Computed values

crystal & space group & case & method & remark & result \\
\hline
RbLiCrO₄ & P31c & neutral missing chromium atom, 42-atom host supercell, chemical potentials taken from the elemental phases & HSE06 & doubtful: it includes the strain energy of another functional's geometry & defect formation energy 14.56 eV \\
Ba₃ScSn₂O₉ & P3̄m1 & - & r2SCAN & - & a-axis length 5.869 angstrom; c lattice constant 7.192 angstrom \\
BaRhTeO6 & P312 & (11-20) surface, 10.5 Å film & HSE06 & doubtful: a missing or small moment may come from starting with too little spin, or none & largest single-site spin moment (m_max) 0.000 μ_B \\
Hf₂TiAl₃ & P6₃/mmc & - & MACE-MPA-0 (machine-learned potential) & - & min. optical phonon freq. at Γ (imag. as negative) 68.70 cm-1 \\